DFT results

Sr2VO(PO4)2 [#9]
functional: derived from the RPA on the spins' coupling (on r²SCAN+U's orbitals)
remark: too small to rank the orders
EFM − E_AFM for the lowest antiparallel configuration (RPA): 0.3 meV per magnetic atom

V4GaC2 [#63]
functional: r2SCAN
crystal density: 6.31 g/cm3
energy relative to competing phases: 51 meV atom⁻¹
cohesive energy: 5.78 eV per atom
Fermi-level density of states: 0.55 per eV per atom

SmTiGe [#139]
functional: r2SCAN
shear modulus: 55 GPa
Young's modulus (Y): 136 GPa

V3CAs [#63]
functional: r2SCAN
net magnetization: 0.00 μB per atom